PET-OMAD-S (machine-learned potential) predicts that Ti4B3C [Pm-3m] has a bulk modulus B of 195 GPa.

GGA-PBEsol predicts that LuCu2Al3 [P6/mmm] has an electronic DOS in a window of about ±0.2 eV centered on the Fermi energy of 0.270 states/eV per atom, a shear modulus (VRH average) of 77.48 GPa, an E_VRH of 188.2 GPa, a single-crystal elastic constant C11 of 199.8 GPa, a single-crystal elastic constant C12 of 52.22 GPa and a single-crystal elastic constant C13 of 64.56 GPa.

rev-vdW-DF2+U gives Cd₃Bi₂S₂Cl₈ [C2/m, monoclinic] a direction-averaged hole mass mh (harmonic mean) of 1.708 m0.

r²SCAN gives HfTiMo2O10 [P-1] (+2.4% uniaxial strain along [001], other dimensions held) (remark: doubtful) a direction-averaged hole mass mh (harmonic mean) of 6.797 m0.

r²SCAN gives AlB₂As₃ [P6₃mc, hexagonal] a ρ_calc of 4.556 g/cm³, a ⟨dNN⟩ of 2.142 Å, a cell length a of 3.562 Å, a unit-cell parameter c of 18.14 Å and a mean first-shell distance at the As site of 2.146 Å.

MACE-MPA-0 (machine-learned potential) predicts that WIr₅Pd₂ [Fmmm, orthorhombic] has an atomic volume of 15 Å³/atom.

GGA-PBEsol predicts that K₂CdSnI₆ [R3, rhombohedral] has a lowest zone-center optical phonon frequency (negative if imaginary) of 26.47 1/cm.

SOGGA gives naldrettite (Pd₂Sb) a heat of formation of -0.5 eV atom⁻¹.